First-principles data

With PW6B95-D3(BJ)//ωB97X-D3(BJ), we obtain for the gas-phase protolysis SiF(OCH3)3 + CH3OH → Si(OCH3)4 + HF (remark: the same calculation in ωB97M-V missed its lab check on activation energies) an activation enthalpy at 298 K (from separated reactants, singlet path) of 87.8 kJ/mol.

Calculations on the gas-phase abstraction by Cl from Ir(N,N'-dimethylacetamidinate)(CO)₂, giving Ir(CH₃NC(CH₂)NCH₃)(CO)₂ + HCl (Me-amd: N,N'-dimethylacetamidinate) with PW6B95-D3(BJ)//ωB97X-D3(BJ) (remark: the same calculation in ωB97M-V missed its lab check on activation energies; the saddle lies below the separated products) yield an activation enthalpy at 298 K (from separated reactants, doublet path) of -35.2 kJ/mol.